With hybrid DFT (HSE06), we obtain for C15 Os2Th a density of states within about 0.4 eV of the Fermi energy of 0.674 states/eV per atom.

Calculations on SnCrO2 [P63/mmc, #194] with DFT (PBEsol) (remark: doubtful) yield a density of states within about 0.4 eV of the Fermi energy of 0.212 states/eV per atom.

Calculations on substitutional oxygen on the nitrogen site (ON) (site 2 of 3) in Ti7C2N5 [R-3m, #166] (with 20% oxygen) with hybrid DFT (HSE06) yield a density of states within about 0.4 eV of the Fermi energy of 0.329 states/eV per atom.

With SCAN+rVV10, we obtain for neutral antisite aluminum on the ruthenium sublattice (AlRu) in Al6Cu2CoRu [P3m1, #156] (supercell size: 40 atoms) a density of states within about 0.4 eV of the Fermi energy of 0.272 states/eV per atom.

With DFT (PBEsol), we obtain for a neutral Si-on-Mg antisite in Mg2IrSi2 [P4/mbm] (40-atom cell) a density of states within about 0.4 eV of the Fermi energy of 0.203 states/eV per atom.

Calculations on BiIn [P4/nmm, #129] with DFT (LDA) yield a density of states within about 0.4 eV of the Fermi energy of 0.361 states/eV per atom.

Calculations on substitutional silicon on the bismuth site (SiBi) (site 2 of 3) in Bi4RhLa2 [P-4m2, #115] (site fraction 1/16) with HISS yield a density of states within about 0.4 eV of the Fermi energy of 0.474 states/eV per atom.

Calculations on a neutral vacancy on the tantalum sublattice (VTa) (next to 14 Ta) in MoTa7 [R-3m, #166] (supercell size: 32 atoms) with GAM yield a density of states within about 0.4 eV of the Fermi energy of 1.152 states/eV per atom.

With OFR2, we obtain for Fe5GaP [P4/mmm] a density of states within about 0.4 eV of the Fermi energy of 0.649 states/eV per atom, a degree of spin polarisation around EF of -62.04 % and a maximum site-projected spin moment of 2.355 Bohr magnetons.

With HSE12s, we obtain for substitutional aluminum on the zinc site (AlZn) in ZnPd7Sb2As2 [C2/m, #12] (site fraction 1/4) a density of states within about 0.4 eV of the Fermi energy of 0.323 states/eV per atom.

Calculations on a neutral Ba interstitial in Ba2Ag3ZnAl4 [P-4m2] (30-atom cell) with hybrid DFT (HSE06) yield a density of states within about 0.4 eV of the Fermi energy of 0.415 states/eV per atom.

With DFT (PBEsol), we obtain for neutral antisite magnesium on the cobalt sublattice (MgCo) (site 3 of 4) in Co8HfMg3 [P3m1, #156] (supercell size: 36 atoms) a density of states within about 0.4 eV of the Fermi energy of 1.102 states/eV per atom, a degree of spin polarisation around EF of -38.99 %, a net spin magnetisation per cell of 23.12 Bohr magnetons and a maximum site-projected spin moment of 1.262 Bohr magnetons.